Calculated properties

transition-state theory on rev-vdW-DF2//r2SCAN+rVV10 run on a-TiO2 (4.1 OH/nm²), reaction O-H* + MoCl5 → O-MoCl4* + HCl at a full inhibitor layer of butylphosphonic acid (bound by BuPO3H2 + OH* → PC4H10O3* + H2O; 3.4 per nm²), 1.46 nm² slab cell, gas phase at 10 Pa (remark: not checked against measurements; from a constrained structure, not a true saddle; one patch of a glass that a learned potential made; with estimated vibrations) finished: log10 of the rate constant from the adsorbed state in s⁻¹ at 400 °C = -9.9